## tetragonal PbTiO₃, oxygen-site nitrogen, substitutional on Wyckoff letter c (multiplicity 2), titanium coordination number 2, mean neighbour distance 1.97 Å
DD-RSH-CAM results
distance from the N atom to its nearest neighbour, O (charge +3): 1.21 Å
displacement of the N atom from the lattice site (charge +3): 0.24 Å
distance from the N atom to its nearest neighbour, O (charge +2): 1.31 Å
displacement of the N atom from the lattice site (charge +2): 0.17 Å
distance from the N atom to its nearest neighbour, Ti (charge -1): 1.93 Å
displacement of the N atom from the lattice site (charge -1): 0.05 Å

## alpha-Ga₂O₃ (R3̄c), oxygen-site nitrogen
HSE06 results
remark: this charge state isn't settled
distance from the N atom to its nearest neighbour, O (charge +5): 1.25 Å
displacement of the N atom from the lattice site (charge +5): 1.61 Å
distance from the N atom to its nearest neighbour, Ga (charge 0): 1.94 Å
displacement of the N atom from the lattice site (charge 0): 0.05 Å
distance from the N atom to its nearest neighbour, Ga (charge -1): 1.89 Å
displacement of the N atom from the lattice site (charge -1): 0.05 Å

## ferroelectric LiNbO3 (R3c), N on O's site
HSE06 results
distance from the N atom to its nearest neighbour, O (charge +5): 1.23 Å
displacement of the N atom from the lattice site (charge +5): 1.50 Å
distance from the N atom to its nearest neighbour, O (charge +4): 1.33 Å
displacement of the N atom from the lattice site (charge +4): 1.55 Å
distance from the N atom to its nearest neighbour, Nb (charge -1): 1.82 Å
displacement of the N atom from the lattice site (charge -1): 0.06 Å

## wurtzite BeO (P63mc), N on O's site
DD-RSH-CAM results
distance from the N atom to its nearest neighbour, O (charge +2): 1.42 Å
displacement of the N atom from the lattice site (charge +2): 0.74 Å
distance from the N atom to its nearest neighbour, Be (charge +1): 1.71 Å
displacement of the N atom from the lattice site (charge +1): 0.22 Å
distance from the N atom to its nearest neighbour, Be (charge 0): 1.65 Å
displacement of the N atom from the lattice site (charge 0): 0.15 Å

## MgO (Fm-3m), interstitial N
DD-RSH-CAM results
distance from the N atom to its nearest neighbour, O (charge +3): 1.38 Å
distance from the N atom to its nearest neighbour, O (charge +1): 1.21 Å
distance from the N atom to its nearest neighbour, O (charge 0): 1.31 Å
distance from the N atom to its nearest neighbour, O (charge -1): 1.43 Å

## Y₃Al₅O₁₂ garnet, oxygen-site nitrogen
DD-RSH-CAM results
distance from the N atom to its nearest neighbour, O (charge +5): 1.19 Å
displacement of the N atom from the lattice site (charge +5): 1.52 Å
distance from the N atom to its nearest neighbour, O (charge +4): 1.30 Å
displacement of the N atom from the lattice site (charge +4): 1.45 Å
distance from the N atom to its nearest neighbour, Al (charge +1): 1.90 Å
displacement of the N atom from the lattice site (charge +1): 0.28 Å

## monoclinic ZrO₂ (P2₁/c), oxygen-site nitrogen, Wyckoff position 4e, coordinated by 3 Zr and 1 O at an average distance of 2.21 Å
DD-RSH-CAM results
distance from the N atom to its nearest neighbour, O (charge +2): 1.36 Å
displacement of the N atom from the lattice site (charge +2): 0.73 Å
distance from the N atom to its nearest neighbour, O (charge +1): 1.46 Å
displacement of the N atom from the lattice site (charge +1): 0.56 Å
distance from the N atom to its nearest neighbour, Zr (charge 0): 2.12 Å
displacement of the N atom from the lattice site (charge 0): 0.05 Å

## baddeleyite-type HfO₂, oxygen-site nitrogen, Wyckoff position 4e, coordinated by 3 Hf and 1 O at an average distance of 2.19 Å
r2SCAN results
distance from the N atom to its nearest neighbour, O (charge +5): 1.28 Å
displacement of the N atom from the lattice site (charge +5): 1.17 Å
distance from the N atom to its nearest neighbour, O (charge +4): 1.34 Å
displacement of the N atom from the lattice site (charge +4): 1.04 Å
distance from the N atom to its nearest neighbour, O (charge +2): 1.40 Å
displacement of the N atom from the lattice site (charge +2): 0.64 Å

## rutile GeO₂ (P4₂/mnm), nitrogen in an interstitial position
DD-RSH-CAM results
distance from the N atom to its nearest neighbour, O (charge +1): 1.17 Å
distance from the N atom to its nearest neighbour, O (charge 0): 1.27 Å
distance from the N atom to its nearest neighbour, O (charge -1): 1.36 Å

## bixbyite In2O3 (Ia-3), N on O's site
HSE06 results
remark: this charge state isn't settled
distance from the N atom to its nearest neighbour, O (charge +3): 1.26 Å
displacement of the N atom from the lattice site (charge +3): 0.89 Å
distance from the N atom to its nearest neighbour, O (charge +2): 1.39 Å
displacement of the N atom from the lattice site (charge +2): 0.78 Å
distance from the N atom to its nearest neighbour, In (charge 0): 2.14 Å
displacement of the N atom from the lattice site (charge 0): 0.14 Å

## alpha-TeO2 (P41212), N on O's site
r2SCAN results
remark: this charge state isn't settled
distance from the N atom to its nearest neighbour, O (charge +5): 1.24 Å
displacement of the N atom from the lattice site (charge +5): 2.31 Å
distance from the N atom to its nearest neighbour, O (charge +2): 1.31 Å
displacement of the N atom from the lattice site (charge +2): 0.35 Å

## C-type Dy₂O₃, oxygen-site nitrogen
r2SCAN results
distance from the N atom to its nearest neighbour, O (charge +3): 1.28 Å
displacement of the N atom from the lattice site (charge +3): 1.07 Å

## B-Ta₂O₅ (C2/c), nitrogen in an interstitial position
DD-RSH-CAM results
remark: this charge state isn't settled
distance from the N atom to its nearest neighbour, O (charge +3): 1.23 Å
distance from the N atom to its nearest neighbour, O (charge 0): 1.26 Å
distance from the N atom to its nearest neighbour, O (charge -1): 1.44 Å
distance from the N atom to its nearest neighbour, Ta (charge -3): 2.11 Å

## hexagonal La₂O₃, oxygen-site nitrogen, at the 1a Wyckoff position with 6 La + 6 O neighbours, average distance 2.94 Å
DD-RSH-CAM results
remark: this charge state isn't settled
distance from the N atom to its nearest neighbour, O (charge +3): 1.23 Å
displacement of the N atom from the lattice site (charge +3): 0.27 Å
distance from the N atom to its nearest neighbour, O (charge +2): 1.36 Å
displacement of the N atom from the lattice site (charge +2): 0.14 Å
distance from the N atom to its nearest neighbour, La (charge 0): 2.77 Å
displacement of the N atom from the lattice site (charge 0): 0.00 Å

## MgAl₂O₄ spinel (Fd3̄m), oxygen-site nitrogen
DD-RSH-CAM results
distance from the N atom to its nearest neighbour, O (charge +5): 1.36 Å
displacement of the N atom from the lattice site (charge +5): 1.73 Å
distance from the N atom to its nearest neighbour, O (charge +4): 1.33 Å
displacement of the N atom from the lattice site (charge +4): 1.42 Å
distance from the N atom to its nearest neighbour, O (charge +3): 1.45 Å
displacement of the N atom from the lattice site (charge +3): 1.25 Å

## rhombohedral YOF, fluorine-site nitrogen
DD-RSH-CAM results
distance from the N atom to its nearest neighbour, O (charge +1): 1.39 Å
displacement of the N atom from the lattice site (charge +1): 1.25 Å
distance from the N atom to its nearest neighbour, Y (charge -1): 2.34 Å
displacement of the N atom from the lattice site (charge -1): 0.02 Å
distance from the N atom to its nearest neighbour, Y (charge -2): 2.21 Å
displacement of the N atom from the lattice site (charge -2): 0.04 Å